Calculated properties

Within DFT (r2SCAN), Hf4PdZn (Cmmm) (remark: metallic, and in good metals electrons carry most of the heat) is found to have a Pugh's ratio B/G of 2.28, a longitudinal wave velocity of 4.05 km/s, a vt of 2.13 km/s, a Debye-averaged speed of sound of 2.38 km/s, a Debye characteristic temperature of 264 K and a κL,min of 0.64 W m⁻¹ K⁻¹.

Within DFT (r2SCAN), MgTi5S10 (P-1) (remark: metallic, and in good metals electrons carry most of the heat) is found to have a Pugh's ratio B/G of 1.49, a longitudinal wave velocity of 5.54 km/s, a vt of 3.30 km/s, a Debye-averaged speed of sound of 3.65 km/s, a Debye characteristic temperature of 404 K and a κL,min of 0.93 W m⁻¹ K⁻¹.